Simulation summary

- D022 TiAl3 (I4/mmm): PBEsol+DMFT long-time d-shell moment in the paramagnet (maximum over sites) 0.132 μB, largest instantaneous d-shell magnetic moment 1.668 μB
- PdF3 (No. 150): PBEsol+DMFT long-time d-shell moment in the paramagnet (maximum over sites) 1.092 μB, largest instantaneous d-shell magnetic moment 1.514 μB, quasiparticle mass renormalisation 3.275
- WMo2Ge6 (Fmmm): PBEsol+DMFT long-time d-shell moment in the paramagnet (maximum over sites) 0.046 μB, largest instantaneous d-shell magnetic moment 1.710 μB, quasiparticle mass renormalisation 1.050
- NbCoP (No. 62): PBEsol+DMFT long-time d-shell moment in the paramagnet (maximum over sites) 0.161 μB, largest instantaneous d-shell magnetic moment 1.720 μB, quasiparticle mass renormalisation 1.260
- Tl2MnCl2Br4 (No. 139), Cl_i^{0} defect, 36 atoms/cell: PBEsol+DMFT long-time d-shell moment in the paramagnet (maximum over sites) 3.382 μB, largest instantaneous d-shell magnetic moment 3.583 μB
- B19 VPt (Pmma): PBEsol+DMFT long-time d-shell moment in the paramagnet (maximum over sites) 0.480 μB, largest instantaneous d-shell magnetic moment 1.968 μB, quasiparticle mass renormalisation 1.473
- Co2FeSi (Fm-3m), Pt substituting for Co, 1 in 16: PBEsol+DMFT long-time d-shell moment in the paramagnet (maximum over sites) 2.532 μB, largest instantaneous d-shell magnetic moment 2.731 μB
- Sr2NiO3Cl (No. 129): PBEsol+DMFT long-time d-shell moment in the paramagnet (maximum over sites) 0.920 μB, largest instantaneous d-shell magnetic moment 1.448 μB, quasiparticle mass renormalisation 2.829